formula, system, functional, remark, result
bare TiN(100), "reaction SiMe2(tBu)(NMe2) → C8H20NSi* + H* (by C-H scission, with the H going to the surface's N; SiMe2(tBu)(NMe2) = (tert-butyl)(dimethylamino)dimethylsilane), 1.16 nm² cell", r2SCAN+rVV10, -, length of the new H-N bond in the product 1.03 angstrom
sublimation 1/2 Mg2(thd)2(dmamp)2(s) → MgC17H33NO3(g), "molecular crystal, space group P-1, Z = 1 in the primitive cell", r2SCAN+rVV10//rev-vdW-DF2, the same calculation in rev-vdW-DF2 missed its lab check on differences between like compounds, "E_sub (no ZPE or thermal corrections) 218.6 kJ/mol; ΔH_subl at 298 K (est., static energy less 2RT) 213.6 kJ/mol"